PBE predicts that GaBP2 (space group P3m1) (+2% biaxial strain in the (0001) plane) has a strain-induced change in total energy of 9.557 meV atom⁻¹ and an average in-plane stress (tensile positive) of 4.555 GPa. PBE+D3(BJ) predicts that zincblende cadmium selenide (biaxially strained by +0.8% in the (001) plane) has a strain-induced change in total energy of 0.414 meV atom⁻¹ and an average in-plane stress (tensile positive) of 0.312 GPa. optB88-vdW predicts that rock-salt NaCl (space group Fm-3m) (-0.75% biaxial strain in the (001) plane) has a strain-induced change in total energy of 0.836 meV atom⁻¹ and an average in-plane stress (tensile positive) of -0.551 GPa. PET-OMAD-S+D3(BJ) (machine-learned potential) predicts that 2H-tin(IV) sulfide (biaxially strained by -1% in the (0001) plane) has a strain-induced change in total energy of 1.896 meV atom⁻¹ and an average in-plane stress (tensile positive) of -1.390 GPa. PET-OMat-S (machine-learned potential) gives C15 HfZn2 (space group Fd-3m) (+0.8% biaxial strain in the (001) plane) a strain-induced change in total energy of 1.324 meV atom⁻¹ and an average in-plane stress (tensile positive) of 1.587 GPa. MACE-MPA-0 (machine-learned potential) gives NaNCO (space group R3m, No. 160) (biaxially strained by +1.2% in the (0001) plane) a strain-induced change in total energy of 0.524 meV atom⁻¹ and an average in-plane stress (tensile positive) of 0.454 GPa. PBE+D3(BJ) predicts that cubic indium(III) phosphide (space group F-43m, No. 216) (-0.5% uniaxial strain parallel to [111]) has a strain-induced change in total energy of 0.226 meV atom⁻¹ and an axial stress under uniaxial loading (tensile positive) of -0.530 GPa. r²SCAN gives rocksalt magnesium sulphide ([110] axis strained by +3%, remaining dimensions unchanged) a strain-induced change in total energy of 7.350 meV atom⁻¹ and an axial stress under uniaxial loading (tensile positive) of 4.340 GPa. PET-MAD-S 1.6 (machine-learned potential) gives c-boron nitride ((110)-plane biaxial strain: -3%, cell clamped out of plane) a strain-induced change in total energy of 34.88 meV atom⁻¹ and an average in-plane stress (tensile positive) of -33.75 GPa. PBEsol gives NaTlO2 (space group R-3m) (-3% biaxial strain in the (0001) plane) a strain-induced change in total energy of 17.35 meV atom⁻¹ and an average in-plane stress (tensile positive) of -6.925 GPa. GFN1-xTB (tight binding) predicts that wurtzite indium(III) nitride (biaxially strained by -1.5% in the (0001) plane) has a strain-induced change in total energy of 3.295 meV atom⁻¹ and an average in-plane stress (tensile positive) of -2.046 GPa. PET-OMat-S (machine-learned potential) predicts that antifluorite sodium telluride (+1.6% uniaxial strain parallel to [110]) has a strain-induced change in total energy of 0.680 meV atom⁻¹ and an axial stress under uniaxial loading (tensile positive) of 0.409 GPa.